Calculated properties

Ta2AlC(0001)/HgCdTe2(100) [zincblende (110)] junction by r2SCAN+rVV10 => smallest cross-interface atomic separation 2.72 Å, interfacial dipole 0.961 eV